Simulation summary

| Crystal | Theory | Remark | Result |
|---|---|---|---|
| P-4m2 AlInP2 (112) [zincblende (110)]/I4/mmm OsAl2 (001) heterostructure | r2SCAN+rVV10 with HSE06 band edges | - | valence band offset ΔEv (positive if lower in OsAl2) -0.30 eV; conduction band offset ΔEc (positive if lower in OsAl2) 0.85 eV |
| TiSi on a ZnTe (110) substrate | r2SCAN with HSE06 band edges | this method failed a lab check: a barrier's change between two contacts on one III–V crystal; this method failed a lab check: a barrier's change between two nitrides or other such compounds on Si or Ge | electron injection barrier 1.02 eV; hole injection barrier 0.93 eV |
| In0.6875Ga0.3125As/GaAs0.5625Sb0.4375 on GaP0.3125Sb0.6875(001) | HSE06 + spin-orbit coupling | - | conduction band offset ΔEc (positive if lower in In0.6875Ga0.3125As) 0.500 eV; valence band offset ΔEv (positive if lower in GaAs0.5625Sb0.4375) -0.309 eV; calculated band gap of In0.6875Ga0.3125As 0.473 eV; calculated band gap of GaAs0.5625Sb0.4375 0.664 eV |
| Y3Au2 on Si(110) | r2SCAN with HSE06 band edges | this method failed its lab check | electron injection barrier 0.47 eV; hole injection barrier 0.65 eV |